{"compound": "Ti2NiP", "space_group": "No. 11", "method": "N12", "ΔHf [eV atom⁻¹]": -1.0}
{"compound": "Mn4Ir2Co4NiPdGa4", "space_group": "No. 121", "method": "DFT-PBEsol", "ΔHf [eV atom⁻¹]": -0.3}
{"compound": "CdHgZn6Te7Se", "space_group": "No. 8", "method": "DFT-r2SCAN", "ΔHf [eV atom⁻¹]": -0.5}
{"compound": "orthorhombic LaYO3", "space_group": "Pnma", "method": "MACE-MPA-0 (machine-learned potential)", "ΔHf [eV atom⁻¹]": -3.6}
{"compound": "Ti4Ir2Co4NiPtAl4", "space_group": "No. 121", "method": "DFT-r2SCAN", "ΔHf [eV atom⁻¹]": -0.8}
{"compound": "TiNb", "space_group": "No. 221", "method": "DFT-HSE06", "remark": "doubtful: it includes the strain energy of another functional's geometry", "ΔHf [eV atom⁻¹]": 0.2}
{"compound": "TiTa5Al2C4", "space_group": "No. 164", "method": "PET-MAD-S 1.6 (machine-learned potential)", "ΔHf [eV atom⁻¹]": -0.7}
{"compound": "Sc4IrCu2Al", "space_group": "No. 166", "method": "r2SCAN+SOC", "remark": "doubtful: it includes the strain energy of another functional's geometry", "ΔHf [eV atom⁻¹]": -0.6}